First-principles data

At the GGA-PBEsol level, Mn2Al3Si2 (Cm) shows a softest optical mode frequency at q = 0 (negative if unstable) of 125.0 cm^-1.

According to HSE, Fe2Pt3Ni (P4/mmm) (remark: doubtful: it includes the strain energy of another functional's geometry) has a formation enthalpy of -0.43 eV per atom.

According to BEEF-vdW, germanium phosphide (R3m) has a density of states within about 0.2 eV of the Fermi energy of 0.026 states/eV per atom.

According to PBEsol+DMFT, LiScPdGe (F-43m) has a largest paramagnetic-state d-shell local moment at long times of 0.015 Bohr magnetons and a largest instantaneous d-electron local moment of 0.767 Bohr magnetons.

At the PET-MAD-S 1.6 (machine-learned potential) level, PbCdSn2S4 (C2/m) shows a GH of 21.74 GPa, a Young's modulus (Voigt–Reuss–Hill average) of 55.33 GPa, a highest Gamma-point phonon wavenumber of the calculated cell of 245.9 cm^-1, a νH of 0.273, a polycrystalline longitudinal elastic wave velocity vl of 3.456 km s⁻¹ and a speed of sound (shear waves, polycrystal) of 1.933 km s⁻¹.

At the HSE level, InAlSe2 (I4/mcm) shows a density of states within about 0.4 eV of the Fermi energy of 0.092 states/eV per atom.

According to r²SCAN-L, the (110) surface of WNi3Zn2 (P4/mmm) (7.5 Å film) has a calculated electronic band gap of 0.00 eV.

According to SevenNet-l3i5 (machine-learned potential), a neutral In-on-Ni antisite (next to 2 Au, 3 In and 3 Sn) in InAuNiSn (P3m1) (36-atom cell, from the pure elements) has a formation energy of 1.12 eV.